Computed values

Task: estimate the r²SCAN+D3(BJ) result for a neutral tellurium-site vacancy (site 8 of 8) in NbTe8W3 (space group #6) (24-atom cell).
Answer: mean outward relaxation of the nearest neighbours around the defect 0.150 angstrom and maximum displacement of a host atom from its unrelaxed position 0.224 angstrom

Task: estimate the DFT (PBE) result for a neutral iridium-site vacancy in Al2CuIr (space group #47) (under -3% of biaxial strain in the (100) plane, 32-atom cell).
Answer: mean outward relaxation of the nearest neighbours around the defect -0.055 angstrom and maximum displacement of a host atom from its unrelaxed position 0.106 angstrom

Q: What does DFT (PBE) give for a neutral gallium-on-indium antisite defect (site 3 of 4) in ordered In0.8Ga0.2P (space group #8) (30-atom cell)?
A: The mean outward relaxation of the nearest neighbours around the defect is -0.138 angstrom and the maximum displacement of a host atom from its unrelaxed position is 0.142 angstrom.

Q: What does DFT (PBE) give for a neutral nitrogen-site vacancy in N2NbTi (space group #187) (36-atom cell)?
A: The mean outward relaxation of the nearest neighbours around the defect is 0.025 angstrom and the maximum displacement of a host atom from its unrelaxed position is 0.071 angstrom.

Q: What does PBE+D3(BJ) give for a neutral In vacancy (site 2 of 2) in epsilon-InSe (space group P-6m2) (32-atom cell)?
A: The mean outward relaxation of the nearest neighbours around the defect is -0.747 angstrom and the maximum displacement of a host atom from its unrelaxed position is 1.347 angstrom.

Task: estimate the r2SCAN meta-GGA result for a neutral oxygen-site vacancy (site 3 of 4) in AsBiO4 (space group #14) (24-atom cell).
Answer: mean outward relaxation of the nearest neighbours around the defect -0.223 angstrom and maximum displacement of a host atom from its unrelaxed position 0.236 angstrom

Task: estimate the DFT (PBE) result for a neutral silicon-on-carbon antisite defect in CSi7 (space group #215) (32-atom cell).
Answer: mean outward relaxation of the nearest neighbours around the defect 0.355 angstrom and maximum displacement of a host atom from its unrelaxed position 0.355 angstrom

Q: What does DFT (PBE) give for a neutral silicon-site vacancy (site 1 of 2) in NbSi4Ti3 (space group #47) (32-atom cell)?
A: The mean outward relaxation of the nearest neighbours around the defect is -0.030 angstrom and the maximum displacement of a host atom from its unrelaxed position is 0.121 angstrom.

Task: estimate the r2SCAN meta-GGA result for a neutral Ag-on-Ni antisite (next to 2 Ag and 10 Ni) in Ni7Ag (space group Fm-3m) (32-atom cell).
Answer: mean outward relaxation of the nearest neighbours around the defect 0.070 angstrom and maximum displacement of a host atom from its unrelaxed position 0.079 angstrom

Q: What does DFT (PBEsol) give for a neutral germanium-on-silicon antisite defect (site 2 of 2) in ordered Ge0.25Si0.75O2 (space group #5) (24-atom cell)?
A: The mean outward relaxation of the nearest neighbours around the defect is 0.114 angstrom and the maximum displacement of a host atom from its unrelaxed position is 0.151 angstrom.

Task: estimate the r2SCAN meta-GGA result for a neutral silicon-site vacancy (4-fold site) in IrLaSi3 (space group #107) (25-atom cell).
Answer: mean outward relaxation of the nearest neighbours around the defect 0.061 angstrom and maximum displacement of a host atom from its unrelaxed position 0.093 angstrom

Q: What does DFT (PBE) give for a neutral tin-site vacancy (site 2 of 2) in O2Sn (space group #65) (under -2.4% of biaxial strain in the (110) plane, 24-atom cell)?
A: The mean outward relaxation of the nearest neighbours around the defect is 0.023 angstrom and the maximum displacement of a host atom from its unrelaxed position is 0.068 angstrom.

Q: What does DFT (PBEsol) give for a neutral tin-on-silicon antisite defect (site 1 of 4) in C3Ge3Si4Sn2 (space group #156) (36-atom cell)?
A: The mean outward relaxation of the nearest neighbours around the defect is 0.176 angstrom and the maximum displacement of a host atom from its unrelaxed position is 0.183 angstrom.

Task: estimate the PBE+D3(BJ) result for a neutral sulfur-on-molybdenum antisite defect (next to 3 S and 3 Se) in Mo2S2SeTe (space group #156) (24-atom cell).
Answer: mean outward relaxation of the nearest neighbours around the defect 0.070 angstrom and maximum displacement of a host atom from its unrelaxed position 0.115 angstrom

Task: estimate the DFT (PBE) result for a neutral ruthenium-site vacancy in CsCl-type AlRu (32-atom cell).
Answer: mean outward relaxation of the nearest neighbours around the defect 0.006 angstrom and maximum displacement of a host atom from its unrelaxed position 0.012 angstrom

Task: estimate the r2SCAN meta-GGA result for a neutral indium-on-aluminum antisite defect in Al2GaInSb4 (space group #121) (32-atom cell).
Answer: mean outward relaxation of the nearest neighbours around the defect 0.116 angstrom and maximum displacement of a host atom from its unrelaxed position 0.117 angstrom

Q: What does DFT (PBEsol) give for a neutral tantalum-site vacancy (site 1 of 2) in Nb2P3Ta (space group #8) (36-atom cell)?
A: The mean outward relaxation of the nearest neighbours around the defect is -0.051 angstrom and the maximum displacement of a host atom from its unrelaxed position is 0.089 angstrom.

Q: What does r2SCAN meta-GGA give for a neutral chromium-site vacancy in rutile CrO2 (24-atom cell)?
A: The mean outward relaxation of the nearest neighbours around the defect is 0.158 angstrom and the maximum displacement of a host atom from its unrelaxed position is 0.217 angstrom.

Q: What does r²SCAN+D3(BJ) give for a neutral indium-site vacancy (4-fold site) in GaIn2S4 (space group #156) (28-atom cell)?
A: The mean outward relaxation of the nearest neighbours around the defect is -0.263 angstrom and the maximum displacement of a host atom from its unrelaxed position is 0.452 angstrom.

Q: What does DFT (PBE) give for a neutral oxygen-site vacancy (next to 4 Ga) in Ga3O6Sc (space group #164) (30-atom cell)?
A: The mean outward relaxation of the nearest neighbours around the defect is 0.035 angstrom and the maximum displacement of a host atom from its unrelaxed position is 0.650 angstrom.

Q: What does DFT (PBEsol) give for a neutral antimony-on-arsenic antisite defect (site 2 of 4) in As2GaIn2Sb (space group #156) (36-atom cell)?
A: The mean outward relaxation of the nearest neighbours around the defect is 0.133 angstrom and the maximum displacement of a host atom from its unrelaxed position is 0.136 angstrom.

Q: What does DFT (PBEsol) give for a neutral platinum-site vacancy in Pt2Sn3 (space group #194) (30-atom cell)?
A: The mean outward relaxation of the nearest neighbours around the defect is -0.077 angstrom and the maximum displacement of a host atom from its unrelaxed position is 0.195 angstrom.

Task: estimate the DFT (PBE) result for a neutral silver-site vacancy (8-fold site) in Ag3LiO2 (space group #72) (24-atom cell).
Answer: mean outward relaxation of the nearest neighbours around the defect 0.126 angstrom and maximum displacement of a host atom from its unrelaxed position 0.142 angstrom

Q: What does DFT (PBEsol) give for a neutral cobalt-site vacancy in CoFe2Mn2 (space group #107) (25-atom cell)?
A: The mean outward relaxation of the nearest neighbours around the defect is -0.096 angstrom and the maximum displacement of a host atom from its unrelaxed position is 0.100 angstrom.

Q: What does DFT (PBE) give for a neutral arsenic-site vacancy (site 2 of 2) in TiP-type AsZr (32-atom cell)?
A: The mean outward relaxation of the nearest neighbours around the defect is 0.084 angstrom and the maximum displacement of a host atom from its unrelaxed position is 0.097 angstrom.

Task: estimate the DFT (PBEsol) result for a neutral titanium-site vacancy (8-fold site) in hexagonal Si3Ti5 (32-atom cell).
Answer: mean outward relaxation of the nearest neighbours around the defect -0.068 angstrom and maximum displacement of a host atom from its unrelaxed position 0.123 angstrom

Q: What does DFT (PBE) give for a neutral arsenic-on-gallium antisite defect (site 5 of 5) in AlAs5Ga5P (space group #6) (24-atom cell)?
A: The mean outward relaxation of the nearest neighbours around the defect is 0.106 angstrom and the maximum displacement of a host atom from its unrelaxed position is 0.170 angstrom.

Q: What does DFT (PBE) give for a neutral Zn vacancy in CdMgZn2Se2Te2 (space group Cmm2) (32-atom cell)?
A: The mean outward relaxation of the nearest neighbours around the defect is -0.103 angstrom and the maximum displacement of a host atom from its unrelaxed position is 0.250 angstrom.

Q: What does DFT (PBEsol) give for a neutral Ga vacancy in α-Ga2O3 (space group R-3c) (40-atom cell)?
A: The mean outward relaxation of the nearest neighbours around the defect is 0.158 angstrom and the maximum displacement of a host atom from its unrelaxed position is 0.255 angstrom.

Task: estimate the r²SCAN+D3(BJ) result for a neutral selenium-on-tin antisite defect in HfSSe3Sn (space group #156) (24-atom cell).
Answer: mean outward relaxation of the nearest neighbours around the defect -0.010 angstrom and maximum displacement of a host atom from its unrelaxed position 0.049 angstrom

Task: estimate the DFT (PBEsol) result for a neutral Zn vacancy in Zn2SSe (space group P-4m2) (32-atom cell).
Answer: mean outward relaxation of the nearest neighbours around the defect -0.120 angstrom and maximum displacement of a host atom from its unrelaxed position 0.205 angstrom

Q: What does DFT (PBEsol) give for a neutral sulfur-on-selenium antisite defect in ordered CdSe0.75S0.25 (space group #215) (32-atom cell)?
A: The mean outward relaxation of the nearest neighbours around the defect is -0.087 angstrom and the maximum displacement of a host atom from its unrelaxed position is 0.087 angstrom.